Computed values

C12H8MnN8 (P2_1, monoclinic) by r²SCAN+rVV10 -> per-atom electron population of the occupied Mn(3d) states 5.2, barycentre of the filled part of the Mn 3d band referenced to the valence band edge Ev -1.89 eV, per-atom electron population of the occupied C(2p) states 2.4, barycentre of the filled part of the C 2p band referenced to the valence band edge Ev -5.91 eV, per-atom electron population of the occupied N(2p) states 3.3, barycentre of the filled part of the N 2p band referenced to the valence band edge Ev -5.14 eV